Simulation summary

SnS2 monolayer on a polar CuBiP2S6 monolayer, supercell √3×√3 over 1×1, rotated 30°, polar layer adapted to fit, change from the polar dipole pointing away from SnS2 to pointing toward SnS2 | HSE06 on r2SCAN+rVV10 geometries (remark: not checked against measurements) | shift of the SnS2 valence band maximum relative to that of the polar layer -0.352 eV | change in the SnS2 conduction band edge measured from the polar layer's conduction band edge -0.377 eV | change in the site-averaged electrostatic potential difference (SnS2 minus polar layer) 0.368 V